## TaPd2In (P4/mmm)
hybrid DFT (HSE06) results
remark: doubtful: the cell is unstable against strain in DFT
compression modulus: 151 GPa

## CaB2S4 (I4/m)
PET-MAD-S 1.6 (machine-learned potential) results
Hill shear modulus: 19.78 GPa
Hill-averaged Young's modulus: 50.28 GPa
c11: 64.77 GPa
c12: 18.85 GPa
c13: 4.36 GPa
c33: 162.7 GPa

## Co3Zn2B2 (Cmmm)
HISS results
remark: doubtful: the cell isn't fully relaxed
mean atomic volume: 10.2 Å^3/atom

## Ta2Cr3C2N3 (P3m1), -1.5% biaxial strain in the (0001) plane
DFT-PBEsol results
DOS near E_F (about ±0.2 eV): 0.229 states/eV per atom
E_strain: 9.975 meV atom⁻¹
avg. in-plane stress (+ = tension): -11.68 GPa

## Pt2ZnPb2 (P-3m1)
DFT (r2SCAN) results
lowest zone-centre optic mode frequency (negative when imaginary): 59.45 1/cm

## CoNiGe2 (P21/m)
DFT (LDA) results
DOS near E_F (about ±0.2 eV): 0.531 states/eV per atom

## AgCd2InSe4 (Cm)
DFT-PBEsol results
ΔH_f: -0.44 eV atom⁻¹

## Sc2IrCoGa4 (Amm2)
DFT-PBEsol results
computed bandgap energy: 0.00 eV

## Ca8Co (Fm-3m)
HSE12s results
mean atomic volume: 39.2 Å^3/atom

## Pr2Zr2O5S2 (I4/mmm)
MACE-MPA-0 (machine-learned potential) results
Hill shear modulus: 41.29 GPa
Hill-averaged Young's modulus: 111.2 GPa
c11: 203.8 GPa
c12: 82.07 GPa
c13: 92.87 GPa
c33: 150.8 GPa

## PrRhSi (P4/nmm), cell parameters taken from PrCoSi
PBEsol+U results
DOS near E_F (about ±0.2 eV): 0.690 states/eV per atom
spin polarization near E_F: 46.94 %
highest spin moment of any atom: 2.022 μ_B

## BaSiCl6 (Fm-3m)
hybrid DFT (HSE06) results
mean atomic volume: 36.3 Å^3/atom

## CuAgS3 (C2)
hybrid DFT (HSE06) results
computed bandgap energy: 0.00 eV

## Rb3Cl2Br (P-3m1)
DFT (LDA) results
ΔH_f: -2.08 eV atom⁻¹

## MoSn2SSe5 (P3m1)
rev-vdW-DF2 results
DOS near E_F (about ±0.2 eV): 0.318 states/eV per atom

## CaPb2Br6 (R-3m)
rVV10 results
lowest zone-centre optic mode frequency (negative when imaginary): 17.00 1/cm